DFT results

With r²SCAN+rVV10, we obtain for HfTi4Te10 [P-3m1] a formation energy from the elements of -0.85 eV per atom.

With rev-vdW-DF2, we obtain for α-GeSe [Pnma] a formation energy from the elements of -0.25 eV per atom. In experiments on it, the formation enthalpy is -50.3 kJ/mol (298.15 K).

Calculations on Li17IrTa18O36 [No. 164] with r2SCAN yield a formation energy from the elements of -2.46 eV per atom.

With r2SCAN, we obtain for MgMo2O7 [No. 14] a formation energy from the elements of -2.32 eV per atom.

Calculations on Sc2Zn16Ge [R3m] with r2SCAN yield a formation energy from the elements of -0.19 eV per atom.

With HSE06, we obtain for BaGaN [No. 129] a formation energy from the elements of -0.44 eV per atom.

Calculations on Cu7AuP16 [No. 1] with r2SCAN yield a formation energy from the elements of -0.15 eV per atom.

With r2SCAN, we obtain for Mg4SiS6 [No. 9] a formation energy from the elements of -1.41 eV per atom.